Calculated properties

Compound, Symmetry, Functional, Distance to the next valence band [eV]
Cu6Br5Cl, P3m1, r2SCAN+rVV10, 0.02
K3Na2TcO6, "C2/m, #12", r²SCAN, 0.00
RbLiHgTe2, "I-4m2, #119", r2SCAN+rVV10, 0.00
Cs5SiP3, "Pnma, #62", r2SCAN+rVV10, 0.00
Rb3Tl3SnO8, "R-3m, #166", r²SCAN, 0.03
TlCeNbO5, C2/c, r²SCAN, 0.13
Fr2Rb2OAt2, I4/mmm, r2SCAN+rVV10, 0.00
Pb3CdF8, "Pm-3m, #221", r²SCAN, 0.00
Sm2GeB2O8, "Pbcn, #60", r²SCAN, 0.00
C22H16N2O14, "P-1, #2", r2SCAN+rVV10, 0.13
BaMgS2, Cmcm, r2SCAN+rVV10, 0.15
YAuSnTe3, Pnma, r2SCAN+rVV10, 0.11